DFT results

| compound | system | theory | remark | adsorption energy E_ads before reaction (negative = exothermic) [eV] |
|---|---|---|---|---|
| amorphous Si3N4 substrate covered with NH2 at 4.3 per nm² and NH at 4.3 per nm² | etch step (*N)2(*NH)Si(NH2) + HF(g) → (*N)2SiF(NH2)···*NH2 (HF adding across the Si-N back bond (to *NH)), at the Si that starts bonded to N at 1.71, N at 1.71, N at 1.81 and N at 1.85 Å, 1.16 nm² cell | r²SCAN+rVV10 | not checked against measurements; one patch of a glass that a learned potential made; one site of one small amorphous model; the surface is metastable, as it has a lower form | -0.95 |